Crystal & System & Method & WF [eV] \\
\hline
Nb-Ni compound NbNi₃ & film, in (001) orientation,, about 14 Å thick, with antimony in place of the outermost niobium & r2SCAN meta-GGA & 4.51 \\